First-principles data

RPBE predicts that the Rh2BeSi (110) surface in Fm-3m has a H adsorption energy (RPBE) of -0.53 eV.